We ran r²SCAN-D4/SMD//B3LYP-D4 on the aqueous oxidation of the Ge-Si bond of Ge(SiH3)3-SiH3 (a cluster model of SiGe) by H2O2 with HF (3 further explicit waters, etchant at 1 mol/L, its parts already together, multistep oxidation) (remark: this method missed its lab check; the change with temperature is unreliable; ωB97M-V's barriers for Ge and SiGe are far above those from measured etch rates) and found that its log10 of the Eyring rate per bond in s⁻¹ (80 °C, 1 mol/L of preassociated etchant) is -2.4.
We ran PBE0-D3(BJ)/SMD//B3LYP-D4 on the aqueous cleavage of the Si-Si bond of SiH-Si at a corner of a ten-atom cage cut from silicon and capped with H, as on a (111) face (a cluster model of silicon) by HF with H3O⁺ (3 further explicit waters, etchant at 1 mol/L, its parts already together, direct path with no adduct) (remark: this method missed its lab check; the change with temperature is unreliable) and found that its log10 of the Eyring rate per bond in s⁻¹ (80 °C, 1 mol/L of preassociated etchant) is -12.5.
When the aqueous cleavage of the Ge-Ge bond of Ge(OH)3-GeH3 (a cluster model of germanium) by acid hydrolysis with H3O⁺ (3 further explicit waters, etchant at 1 mol/L, associative path) is calculated with PBE0-D3(BJ)/SMD//B3LYP-D4 (remark: this method missed its lab check; the change with temperature is unreliable; probably too high, as the hydronium must stay beside the bond; ωB97M-V's barriers for Ge and SiGe are far above those from measured etch rates), the log10 of the Eyring rate per bond in s⁻¹ (80 °C, 1 mol/L of etchant) is -18.7 and the log10 of the Eyring rate per bond in s⁻¹ (160 °C, 1 mol/L of etchant) is -15.0.
We ran PBE0-D3(BJ)/SMD//B3LYP-D4 on the aqueous cleavage of the Mo-O bond of MoO2(OH)-OMoO2OH (a cluster model of MoO3) by OH⁻ (6 further explicit waters, etchant at 1 mol/L, hydrolysis) (remark: this method missed its lab check; the change with temperature is unreliable; the metal has fewer neighbors than in many solids, so may react far more easily than its film; the metal may hold too few waters; ωB97M-V's barriers on metals are below measured ones; forms with a further bridge, which can be much lower, were left out) and found that its log10 of the Eyring rate per bond in s⁻¹ (80 °C, 1 mol/L of etchant) is 9.5.
We ran r²SCAN-D4/SMD//B3LYP-D4 on the aqueous-phase reaction Si(OH)3-Si(SiH3)(GeH3)2 + OH⁻ (Si–Si cleavage, SiGe cluster model) (3 further explicit waters, etchant at 1 mol/L, associative path) (remark: this method missed its lab check; the change with temperature is unreliable) and found that its log10 of the Eyring rate per bond in s⁻¹ (80 °C, 1 mol/L of etchant) is 4.4.
When HF-induced Si–Si bond scission in the silicon model cluster Si(OH)3–SiH2SiH3 in the aqueous phase (3 further explicit waters, etchant at 1 mol/L, associative path) is calculated with r²SCAN-D4/SMD//B3LYP-D4 (remark: this method missed its lab check; the change with temperature is unreliable), the log10 of the Eyring rate per bond in s⁻¹ (80 °C, 1 mol/L of etchant) is 2.5.
When NH3-mediated hydrolytic cleavage of the silicon–hydrogen bond of SiH2(SiH3)-H (a molecular model of silicon) in water (3 further explicit waters, etchant at 1 mol/L, associative path) is calculated with r²SCAN-D4/SMD//B3LYP-D4 (remark: this method missed its lab check; the change with temperature is unreliable), the log10 of the Eyring rate per bond in s⁻¹ (80 °C, 1 mol/L of etchant) is 0.6.
When the wet-etch step in which aqueous H3O⁺ hydrolyzes the Si-C bond of a SiF3-CH2CH2SiH3 cluster representing SiC or SiCO (3 further explicit waters, etchant at 1 mol/L, associative path) is calculated with LC-ωPBE-D3(BJ)/SMD//B3LYP-D4 (remark: this method missed its lab check; the change with temperature is unreliable; probably too high, as the hydronium must stay beside the bond), the log10 of the Eyring rate per bond in s⁻¹ (80 °C, 1 mol/L of etchant) is -15.4 and the log10 of the Eyring rate per bond in s⁻¹ (160 °C, 1 mol/L of etchant) is -12.2.
When H3PO4-mediated Si–O bond scission in the SiO2 model cluster Si(OH)3-OSi(OH)3 in water (3 further explicit waters, etchant at 1 mol/L, associative path) is calculated with PBE0-D3(BJ)/SMD//B3LYP-D4 (remark: this method missed its lab check), the log10 of the Eyring rate per bond in s⁻¹ (25 °C, 1 mol/L of etchant) is -1.1.
When the Ge-Ge bond oxidation by aqueous H2O2 in wet etching of germanium (modeled as a Ge(GeH3)(OH)F-GeH3 cluster) (3 further explicit waters, etchant at 1 mol/L, multistep oxidation) is calculated with LC-ωPBE-D3(BJ)/SMD//B3LYP-D4 (remark: this method missed its lab check; the change with temperature is unreliable; ωB97M-V's barriers for Ge and SiGe are far above those from measured etch rates), the log10 of the Eyring rate per bond in s⁻¹ (80 °C, 1 mol/L of etchant) is -9.5.
When the aqueous cleavage of the Ti-O bond of Ti(OH)3-OTi(OH)3 (a cluster model of TiO2) by HF2⁻ (1 further explicit water, etchant at 1 mol/L, a path on which the metal first binds the new group) is calculated with PBE0-D3(BJ)/SMD//B3LYP-D4 (remark: this method missed its lab check; the change with temperature is unreliable; the metal has fewer neighbors than in many solids, so may react far more easily than its film; the metal may hold too few waters; with so few waters the barrier may be far off; ωB97M-V's barriers on metals are below measured ones; forms with a further bridge, which can be much lower, were left out), the log10 of the Eyring rate per bond in s⁻¹ (80 °C, 1 mol/L of etchant) is 5.1.
When Si-Ge bond oxidation in an aqueous medium with H2SO5 as the oxidizing agent (SiGe represented by a SiH3-GeH3 cluster) (3 further explicit waters, etchant at 1 mol/L, its parts already together, one-step oxidation) is calculated with r²SCAN-D4/SMD//B3LYP-D4 (remark: this method missed its lab check; the change with temperature is unreliable; another saddle is lower in this method; ωB97M-V's barriers for Ge and SiGe are far above those from measured etch rates), the log10 of the Eyring rate per bond in s⁻¹ (80 °C, 1 mol/L of preassociated etchant) is -1.9 and the log10 of the Eyring rate per bond in s⁻¹ (130 °C, 1 mol/L of preassociated etchant) is -1.2.
We ran ωB97M-V/C-PCM//B3LYP-D4 on the aqueous InCl2(H2O)-OIn(OH)2(H2O) + HF2⁻ reaction (In–O cleavage, In2O3 cluster model) (3 further explicit waters, etchant at 1 mol/L, a path on which the metal first binds the new group) (remark: this method missed its lab check; the change with temperature is unreliable; the metal has fewer neighbors than in many solids, so may react far more easily than its film; the metal may hold too few waters; ωB97M-V's barriers on metals are below measured ones; forms with a further bridge, which can be much lower, were left out) and found that its log10 of the Eyring rate per bond in s⁻¹ (80 °C, 1 mol/L of etchant) is 5.8.
We ran PBE0-D3(BJ)/SMD//B3LYP-D4 on H3PO4-mediated Al–As bond scission in the AlAs model cluster Al(OH)2(H2O)-AsH2 in water (3 further explicit waters, etchant at 1 mol/L, a path on which the metal first binds the new group) (remark: this method missed its lab check; the change with temperature is unreliable; the metal has fewer neighbors than in many solids, so may react far more easily than its film; the metal may hold too few waters; ωB97M-V's barriers on metals are below measured ones) and found that its log10 of the Eyring rate per bond in s⁻¹ (80 °C, 1 mol/L of etchant) is 6.9 and its log10 of the Eyring rate per bond in s⁻¹ (160 °C, 1 mol/L of etchant) is 7.8.
We ran DLPNO-CCSD(T)/CBS//B3LYP-D4 plus ωB97M-V/SMD solvation on the aqueous oxidation of the Si-Si bond of SiF3-SiH2F (a cluster model of silicon) by HO2⁻ (3 further explicit waters, etchant at 1 mol/L, multistep oxidation) (remark: this method missed its lab check; the change with temperature is unreliable) and found that its log10 of the Eyring rate per bond in s⁻¹ (80 °C, 1 mol/L of etchant) is 4.9.
We ran r²SCAN-D4/SMD//B3LYP-D4 on the aqueous oxidation of the Si-B bond of SiH2(OH)-BH3⁻ (a cluster model of boron-doped silicon) by H2O2 with HCl (3 further explicit waters, etchant at 1 mol/L, its parts already together, one-step oxidation) (remark: this method missed its lab check; the change with temperature is unreliable; another of the molecules may react from a side branch more easily; a lower path may exist) and found that its log10 of the Eyring rate per bond in s⁻¹ (80 °C, 1 mol/L of preassociated etchant) is 2.4.
When the aqueous ScF2(H2O)-NHSc(OH)2(H2O) + OH⁻ reaction (Sc–N cleavage, ScN cluster model) (3 further explicit waters, etchant at 1 mol/L, hydrolysis) is calculated with r²SCAN-D4/SMD//B3LYP-D4 (remark: this method missed its lab check; the change with temperature is unreliable; the metal has fewer neighbors than in many solids, so may react far more easily than its film; the metal may hold too few waters; ωB97M-V's barriers on metals are below measured ones; forms with a further bridge, which can be much lower, were left out), the log10 of the Eyring rate per bond in s⁻¹ (80 °C, 1 mol/L of etchant) is 6.5.
When In-Sb bond oxidation in an aqueous medium with H2O2 as the oxidizing agent (InSb represented by an In(OH)2(H2O)-SbH2 cluster) (3 further explicit waters, etchant at 1 mol/L, multistep oxidation) is calculated with LC-ωPBE-D3(BJ)/SMD//B3LYP-D4 (remark: this method missed its lab check; the metal has fewer neighbors than in many solids, so may react far more easily than its film; the metal may hold too few waters; ωB97M-V's barriers on metals are below measured ones), the log10 of the Eyring rate per bond in s⁻¹ (25 °C, 1 mol/L of etchant) is -10.2.
When aqueous-phase hydrolysis of the B–N linkage in the cluster B(OH)2-NHBH2 modelling boron nitride (3 further explicit waters, in pure water, associative path) is calculated with DLPNO-CCSD(T)/CBS//B3LYP-D4 plus ωB97M-V/SMD solvation (remark: this method missed its lab check; the change with temperature is unreliable; a lower path may exist), the log10 of the Eyring rate per bond in s⁻¹ (80 °C, in pure water) is -4.4 and the log10 of the Eyring rate per bond in s⁻¹ (160 °C, in pure water) is -2.7.
We ran ωB97M-V/C-PCM//B3LYP-D4 on the aqueous oxidation of the Si-H bond of SiH2(SiH3)-H (a cluster model of silicon) by H2O2 with NH3 (3 further explicit waters, etchant at 1 mol/L, its parts already together, multistep oxidation) (remark: this method missed its lab check; the change with temperature is unreliable) and found that its log10 of the Eyring rate per bond in s⁻¹ (80 °C, 1 mol/L of preassociated etchant) is -5.6.
When Si-Si bond cleavage in SiH2(SiH3)-SiH3 (a cluster model of silicon) by OH⁻ in aqueous solution (1 further explicit water, etchant at 1 mol/L, associative path) is calculated with PBE0-D3(BJ)/SMD//B3LYP-D4 (remark: this method missed its lab check; the change with temperature is unreliable; the vibrations don't confirm a saddle; with so few waters the barrier may be far off), the log10 of the Eyring rate per bond in s⁻¹ (80 °C, 1 mol/L of etchant) is 6.2.
When wet-chemical oxidation of the Ge-Ge bond in the germanium model cluster GeH2(OH)-GeH3 by aqueous H2O2 containing HCl (3 further explicit waters, etchant at 1 mol/L, its parts already together, multistep oxidation) is calculated with PBE0-D3(BJ)/SMD//B3LYP-D4 (remark: this method missed its lab check; the change with temperature is unreliable; ωB97M-V's barriers for Ge and SiGe are far above those from measured etch rates), the log10 of the Eyring rate per bond in s⁻¹ (80 °C, 1 mol/L of preassociated etchant) is -3.4.
When the aqueous oxidation of the Si-H bond of SiH(SiH3)(OH)-H (a cluster model of silicon) by H2O2 (3 further explicit waters, etchant at 1 mol/L, multistep oxidation) is calculated with DLPNO-CCSD(T)/CBS//B3LYP-D4 plus ωB97M-V/SMD solvation (remark: this method missed its lab check; the change with temperature is unreliable), the log10 of the Eyring rate per bond in s⁻¹ (80 °C, 1 mol/L of etchant) is -7.1.
We ran r²SCAN-D4/SMD//B3LYP-D4 on the aqueous cleavage of the Si-Ge bond of SiH2(GeH3)-GeH3 (a cluster model of SiGe) by NH2O⁻ (3 further explicit waters, etchant at 1 mol/L, associative path) (remark: this method missed its lab check; the change with temperature is unreliable; ωB97M-V's barriers for Ge and SiGe are far above those from measured etch rates) and found that its log10 of the Eyring rate per bond in s⁻¹ (80 °C, 1 mol/L of etchant) is 6.3.
When the aqueous cleavage of the Si-O bond of SiF-O at a corner of the cube Si8O12, whose other corners bear H (a cluster model of SiO2) by acid hydrolysis with H3O⁺ (3 further explicit waters, etchant at 1 mol/L, associative path) is calculated with ωB97M-V/C-PCM//B3LYP-D4 (remark: this method missed its lab check; the change with temperature is unreliable; probably too high, as the hydronium must stay beside the bond), the log10 of the Eyring rate per bond in s⁻¹ (80 °C, 1 mol/L of etchant) is -5.2 and the log10 of the Eyring rate per bond in s⁻¹ (160 °C, 1 mol/L of etchant) is -3.8.
We ran PBE0-D3(BJ)/SMD//B3LYP-D4 on the aqueous oxidation of the Ge-Ge bond of Ge(OGeH3)3-GeH3 (a cluster model of germanium under its native oxide) by peracetic acid (3 further explicit waters, etchant at 1 mol/L, multistep oxidation) (remark: this method missed its lab check; the change with temperature is unreliable; B3LYP-D4 and ωB97M-V disagree, so the saddle may be misplaced; ωB97M-V's barriers for Ge and SiGe are far above those from measured etch rates) and found that its log10 of the Eyring rate per bond in s⁻¹ (80 °C, 1 mol/L of etchant) is -2.4.
When the aqueous cleavage of the Si-B bond of Si(OH)3-BH3⁻ (a cluster model of boron-doped silicon) by F⁻ (3 further explicit waters, etchant at 1 mol/L, dissociative path) is calculated with DLPNO-CCSD(T)/CBS//B3LYP-D4 plus ωB97M-V/SMD solvation (remark: this method missed its lab check; the change with temperature is unreliable; continuum solvation is poor at so high a charge), the log10 of the Eyring rate per bond in s⁻¹ (80 °C, 1 mol/L of etchant) is -12.2.
We ran r²SCAN-D4/SMD//B3LYP-D4 on the aqueous-phase hydrolysis of the Ti-O linkage by H3O⁺ in the Ti(OH)3-OTi(OH)3 cluster representing TiO2 (no further explicit waters, etchant at 1 mol/L, hydrolysis) (remark: this method missed its lab check; the change with temperature is unreliable; the metal has fewer neighbors than in many solids, so may react far more easily than its film; the metal may hold too few waters; with so few waters the barrier may be far off; ωB97M-V's barriers on metals are below measured ones; forms with a further bridge, which can be much lower, were left out) and found that its log10 of the Eyring rate per bond in s⁻¹ (80 °C, 1 mol/L of etchant) is 5.1 and its log10 of the Eyring rate per bond in s⁻¹ (160 °C, 1 mol/L of etchant) is 6.6.
We ran ωB97M-V/C-PCM//B3LYP-D4 on the aqueous cleavage of the Si-O bond of Si(OSiH3)2(CH3)-OSiH3 (a cluster model of a low-k organosilicate) by water (helped by F⁻) (3 further explicit waters, etchant at 1 mol/L, associative path) (remark: this method missed its lab check; the change with temperature is unreliable) and found that its log10 of the Eyring rate per bond in s⁻¹ (80 °C, 1 mol/L of etchant) is -2.3.
When Si–Si acid hydrolysis of SiH(OH)2-SiH3 (silicon cluster model, aqueous, with H3O⁺) (3 further explicit waters, etchant at 1 mol/L, direct path with no adduct) is calculated with LC-ωPBE-D3(BJ)/SMD//B3LYP-D4 (remark: this method missed its lab check; the change with temperature is unreliable; probably too high, as the hydronium must stay beside the bond), the log10 of the Eyring rate per bond in s⁻¹ (80 °C, 1 mol/L of etchant) is -12.2 and the log10 of the Eyring rate per bond in s⁻¹ (160 °C, 1 mol/L of etchant) is -9.4.
When the HF2⁻-induced splitting of the Si–N bond of the water-solvated silicon nitride cluster Si(OH)3-NH2 (4 further explicit waters, etchant at 1 mol/L, associative path) is calculated with PBE0-D3(BJ)/SMD//B3LYP-D4 (remark: this method missed its lab check; the change with temperature is unreliable; ωB97M-V's Si-N barriers are far below those from measured etch rates), the log10 of the Eyring rate per bond in s⁻¹ (80 °C, 1 mol/L of etchant) is 7.8.
We ran r²SCAN-D4/SMD//B3LYP-D4 on the solution-phase Si-Si bond oxidation of SiH(SiH3)2-SiH3 (Si cluster model, oxidizer: H2O2, solvent: water) (no further explicit waters, etchant at 1 mol/L, one-step oxidation) (remark: this method missed its lab check; the change with temperature is unreliable; another saddle is lower in this method) and found that its log10 of the Eyring rate per bond in s⁻¹ (80 °C, 1 mol/L of etchant) is -11.0.